DFT results

At the r2SCAN level, LaNi4Ge2(1 0 1) surface (I4/mcm) (7.8 Å thick film) shows an average DOS within approximately ±0.2 eV of the Fermi level of 0.718 states/eV per atom.
According to HSE06, Ba2SnBi2 (Cmc21) has a calculated direct band gap of 0.599 eV.
According to HSEsol, a free-standing 2D crystal of AlGeTe3 has a valence band maximum below the vacuum level of 5.80 eV.
At the r2SCAN level, the (110) surface of FeCoAl2 (Fm-3m) (8.0 Å film) (remark: doubtful: it includes the strain energy of another functional's geometry) shows a specific surface energy of 2.21 J/m^2.
At the rVV10 level, WReSe4 (Pmmn) shows a lowest zone-centre optic mode frequency (negative when imaginary) of 19.45 1/cm.
At the r2SCAN level, Na on the Si site (site 6 of 7) in 21R-SiC (with 14.3% sodium) (remark: doubtful: the cells may differ in a second way, such as a distortion that only some of them made, so their differences needn't come from the stated change) shows an average distance from the impurity site to the 4 nearest atoms of 2.482 Å and a change in average atomic volume of 9.300 %.
At the PBEsol level, Fe8Pt (I4/mmm) (remark: without LO-TO splitting) shows a top zone-centre optical mode of 316 1/cm.
According to LDA, SrNiAgGe(1 0 0) surface (P4/nmm) (7.9 Å thick film) has a work function Φ of 2.69 eV.
According to HSE06, Y substituting for La in LaNi2Al3 (P6/mmm) (1 in 9) has an energy of substitution of -0.29 eV.
At the MACE-MPA-0 (machine-learned potential) level, Ti2ZrCoRh2 (I4mm) shows a formation energy per atom of -0.63 eV atom⁻¹.
According to r2SCAN, Zr on the W site in beta-WB (Cmcm) (sublattice concentration 1/14) has an average DOS within approximately ±0.4 eV of the Fermi level of 0.350 states/eV per atom.
At the HSE06 level, In3Se4 (R-3m) shows an average DOS within approximately ±0.4 eV of the Fermi level of 0.174 states/eV per atom.